DFT results

1. PtAgKF6 (P312), (0001)-plane biaxial strain: +2%, cell clamped out of plane: PBEsol median photon energy of the optical transitions 6.854 eV, E_strain 2.437 meV/atom, mean biaxial stress (tension positive) 1.651 GPa
2. BiAlTe (Pnma): LAK median photon energy of the optical transitions 3.645 eV
3. SiSe2 (P-3m1): HSE06+BSE median photon energy of the optical transitions 4.968 eV
4. ordered CdS0.8Se0.2 (I4/m), uniaxial strain ∥ [001]: -1%: mBJ median photon energy of the optical transitions 5.556 eV